Calculated properties

Task: estimate the r2SCAN meta-GGA result for MnAlSiN3 (Cc).
Answer: average volume per atom 10.7 A^3/atom